Simulation summary

r2SCAN predicts that La₃CoZn (space group C2/m) has a r2SCAN resistivity of a square wire of width 8 nm at 300 K, including any spin-orbit correction of 185.1 uOhm cm, a Drude momentum relaxation time of electrons at 300 K in r2SCAN, with any spin-orbit coupling correction included of 6.0 fs, an electrical resistivity due to phonon scattering at 77 K in the Ziman approximation, using r2SCAN with any correction for spin-orbit interaction of 39.76 uOhm cm, a r2SCAN plasma energy including any spin-orbit correction of 2.14 eV, a (1/ρ)(dρ/dT) of the phonon-limited resistivity at 300 K in r2SCAN with any SOC correction of 0.340 % per K and a ρ_max/ρ_min over directions (r2SCAN, SOC-corrected where applicable) of 1.63.

r²SCAN, from the Fermi surface gives NbNi₅Cu₂ (space group I4/mmm) a mean plasma frequency of 3.27 eV.